First-principles data

* ZrTi3N4 (space group I4/mmm): HSEsol electronic density of states near the Fermi level (within about 0.4 eV) 0.332 states/eV per atom
* Ru3NiAl6 (space group Amm2): WC electronic density of states near the Fermi level (within about 0.4 eV) 0.339 states/eV per atom
* Hf3TaSiGe (space group Aem2): MS2 electronic density of states near the Fermi level (within about 0.4 eV) 0.413 states/eV per atom
* Mg2RhAl3 (space group R-3m): GGA-PBEsol electronic density of states near the Fermi level (within about 0.4 eV) 0.358 states/eV per atom
* NbW3Se5Te3 (space group Cm), neutral Se vacancy (site 1 of 5), 24-atom cell: rVV10 (remark: doubtful: it relaxed to a cell whose proportions differ from the given one's by over 8%) electronic density of states near the Fermi level (within about 0.4 eV) 0.352 states/eV per atom
* Nb3WV2C6 (space group Pm), neutral Nb vacancy (site 3 of 3), 24-atom cell: HSE06 electronic density of states near the Fermi level (within about 0.4 eV) 0.273 states/eV per atom
* MgInBi (space group Pnma), Bi_In[0], 24-atom supercell: GGA-PBEsol electronic density of states near the Fermi level (within about 0.4 eV) 0.335 states/eV per atom
* Ca2IrNi4Sb3 (space group C222), Fe_Ni (site 3 of 3), 1 of 12 replaced: HSE06 electronic density of states near the Fermi level (within about 0.4 eV) 0.417 states/eV per atom, spin polarisation of the electronic states near the Fermi level -6.31 %, net spin magnetic moment per cell 7.536 μ_B, maximum local spin moment 3.189 μ_B